* AuCu I, (110) slab, t_film = 10.0 Å: WC (remark: doubtful) near-Fermi-level density of states (DOS, window half-width ≈ 0.2 eV) 0.369 states/eV per atom
* strontium lanthanum germanide (SrLaGe4) (P6/mmm, #191), (11-20) slab, t_film = 6.6 Å: LDA work function Φ 3.84 eV
* MgZnSSe (R3m), (11-20) surface, 6.0 Å film: PBE+D3(BJ) (remark: doubtful: it includes the strain energy of another functional's geometry) γ_surf 0.71 J/m^2
* lanthanum niobate (I41/a, #88), calcium on the lanthanum site (CaLa), 1/4 substitution: r2SCAN cell parameter a 5.383 Å, unit-cell parameter c 11.51 Å, mean distance between the dopant and its 8 nearest neighbours 2.487 Å, change in cell volume per atom -1.544 %
* Al2In2PAs2Sb (Cmmm): LDA near-Fermi-level density of states (DOS, window half-width ≈ 0.4 eV) 0.444 states/eV per atom
* magnesium gallium aluminum oxide (MgGaAlO4) (Imma, #74), neutral vacant aluminum site (VAl), 28 atoms per supercell, pure elements as reference: PET-OMat-S (machine-learned potential) energy of formation 11.50 eV
* HfGeO4 (Cmmm), (100) surface, 6.6 Å film: optB86b-vdW electron affinity (EA) 6.70 eV
* Ga5P2As2Sb (R3m), (11-20) surface, 8.1 Å film: PBE γ_surf 0.50 J/m^2
* magnesium zinc oxide (MgZnO2) (Cmmm, #65), (010) slab, t_film = 11.8 Å: PBE average distance from each atom to its closest neighbor 1.934 Å, film thickness t from the outermost nuclear positions 10.89 Å, smallest interatomic separation 1.910 Å
* yttrium gold germanide (YAuGe) (P63mc, #186), (11-20) slab, t_film = 8.9 Å: PBE electron affinity (EA) 3.78 eV
* InGaN2 (Cm): PBE arithmetic mean of the Voigt and Reuss shear moduli 72.03 GPa, Young's modulus (Voigt–Reuss–Hill average) 184.8 GPa, polycrystalline Poisson's ratio ν (Hill average) 0.283, empirical-model Hv 10.88 GPa, polycrystalline longitudinal sound velocity 6.104 km s⁻¹, polycrystalline transverse sound velocity 3.358 km s⁻¹
* Bi2GeTe4, phosphorus on the tellurium site (PTe) (next to 3 Bi) in a sheet, 1/16 substitution: PBE (remark: doubtful) net magnetic moment of the simulation cell (spin only) 0.308 Bohr magnetons, max. atomic spin moment m_s 0.022 Bohr magnetons
* Cd2FN (R-3m, #166), (11-20) slab, t_film = 3.5 Å: PBEsol work function Φ 4.62 eV
* SSe2TeZn4 (P3m1, #156): r2SCAN+rVV10 calculated bandgap energy 0.88 eV
* HILi2O (Pnma, #62), (001) slab, t_film = 6.5 Å: PBEsol γ_surf 0.20 J/m^2
* hafnium tin selenide (HfSnSe4) (C2/m, #12), sheet, 2L: LDA IP 5.92 eV